DFT results

Q: What does anisotropic Eliashberg theory in PBEsol give for Mo₂Si [#140]?
A: The Tc obtained by solving the anisotropic Eliashberg equations is 5.2 K.

Q: What does anisotropic Eliashberg theory in PBEsol give for Pt₅Ge [#12]?
A: The Tc obtained by solving the anisotropic Eliashberg equations is 0.0 K.

Task: estimate the anisotropic Eliashberg theory in PBEsol result for LaMoGe3 [P63/mmc].
Answer: Tc obtained by solving the anisotropic Eliashberg equations 0.5 K

Task: estimate the anisotropic Eliashberg theory in PBEsol result for Nb₄ZnSi [#124].
Answer: Tc obtained by solving the anisotropic Eliashberg equations 2.8 K

Task: estimate the anisotropic Eliashberg theory in PBEsol result for Li₅Ag [#12].
Answer: Tc obtained by solving the anisotropic Eliashberg equations 0.2 K

Task: estimate the anisotropic Eliashberg theory in PBEsol result for Nb2CS MAX phase [P63/mmc].
Answer: Tc obtained by solving the anisotropic Eliashberg equations 5.2 K
In the lab, it shows a superconducting temperature of 5 K (C content x = 0.8-1).

Q: What does anisotropic Eliashberg theory in PBEsol give for WCoB [#62]?
A: The Tc obtained by solving the anisotropic Eliashberg equations is 0.0 K.

Task: estimate the anisotropic Eliashberg theory in PBEsol result for MgSc₂S₃ [#164].
Answer: Tc obtained by solving the anisotropic Eliashberg equations 1.4 K